First-principles data

A surface Hf atom (bonded to 4 O and 2 F, and to F of the adsorbate; 3.3 Å below the adsorbate-free surface's top heavy atom) beside intact adsorbed MoF6 on amorphous HfO2 surface at a coverage of 6.7 F atoms per nm² (at a coverage of 0.84/nm²) was studied in r2SCAN ΔSCF on r2SCAN+rVV10 geometries (remark: its lab check passed, but had no case like this; one small patch, and a learned potential made the glass; the surface is metastable, as it has a lower form; its calibration, in a metal, may not carry over; a bond of the surface opens; less sure for a transition metal in a compound), where its core-level Hf 4f7/2 binding energy (from the vacuum level of the adsorbate-free surface, calibrated to one measured line) equals 22.70 eV.